Calculated properties

TiV2O4 in Fd-3m
functional: r2SCAN+U
bulk modulus: 181 GPa

Ba3As2S8 in R-3m
functional: r2SCAN+rVV10
bulk modulus: 43 GPa

Ga₃RhY₄ in Pmm2, orthorhombic
functional: DFT (r2SCAN)
bulk modulus: 75 GPa

B₅CoHoO₁₀ in P2₁/c, monoclinic
functional: r2SCAN+U
bulk modulus: 165 GPa

O₆Sc₂Sr₃ in I4/mmm, tetragonal
functional: DFT (r2SCAN)
bulk modulus: 113 GPa

BaO₅Tb₂Zn in Pnma, orthorhombic
functional: DFT (r2SCAN)
bulk modulus: 140 GPa

Ca₃O₆U in R-3, rhombohedral
functional: DFT (r2SCAN)
bulk modulus: 103 GPa

Y5Ga2Ge in I4/mcm
functional: DFT (r2SCAN)
bulk modulus: 64 GPa

AgCu(SeO4)2 in P-1
functional: DFT (r2SCAN)
bulk modulus: 48 GPa

In₃MgSr₂ in Cm, monoclinic
functional: DFT (r2SCAN)
bulk modulus: 37 GPa

CuIrSrZn in R3m, rhombohedral
functional: DFT (r2SCAN)
bulk modulus: 73 GPa

Ba2NiRuO6 in R-3m
functional: r2SCAN+U
bulk modulus: 120 GPa

Sc3InO in Pm-3m
functional: DFT (r2SCAN)
bulk modulus: 106 GPa

Au₃Hf₂Rh in P4mm, tetragonal
functional: DFT (r2SCAN)
bulk modulus: 180 GPa

Re₃Si₅Tb₂ in P4/mnc, tetragonal
functional: DFT (r2SCAN)
bulk modulus: 175 GPa

Li15Ge4 in I-43d
functional: DFT (r2SCAN)
bulk modulus: 29 GPa

Al₄Y₃Zn₂ in C2/m, monoclinic
functional: DFT (r2SCAN)
bulk modulus: 77 GPa

CaIr₂NbTi in I-4m2, tetragonal
functional: DFT (r2SCAN)
bulk modulus: 149 GPa

CGa₂Hf₄N in P-3m1, trigonal
functional: DFT (r2SCAN)
bulk modulus: 159 GPa

SrHo2S4 in Pnma
functional: DFT (r2SCAN)
bulk modulus: 66 GPa

Au₂CaSi₂ in I4/mmm, tetragonal
functional: DFT (r2SCAN)
bulk modulus: 104 GPa

B₂NiO₄ in C2/c, monoclinic
functional: r2SCAN+U
bulk modulus: 211 GPa

WMnP in Pnma
functional: DFT (r2SCAN)
bulk modulus: 222 GPa

perovskite-type BGdRh₃
functional: DFT (r2SCAN)
bulk modulus: 192 GPa